Simulation summary

With r2SCAN+D4, averaged at 300 K, we obtain for ordered Zr<sub>0.5</sub>Ti<sub>0.5</sub>NI (Pmm2, no. 25) a mean hole mass of 0.40 mₑ.
With r2SCAN, for the best-conducting or the mean polarisation, we obtain for ordered Sr<sub>0.5</sub>Ca<sub>0.5</sub>Cu<sub>2</sub>Si<sub>2</sub> (P4/mmm, no. 123) (remark: above a zero of ε1 at 2.14 eV that is too damped to count) an energy of the lowest plasmon for the best-conducting or the mean polarisation of 14.64 eV.